Calculated properties

At the r2SCAN on HSE06 geometries level, a vacant As site in GaAs (charge +2, spin 1/2, about C3v symmetry) (remark: this charge is never the stable one) shows a summed spin population Σρ(As) of 0.22 electrons and a summed spin population Σρ(Ga) of 0.78 electrons.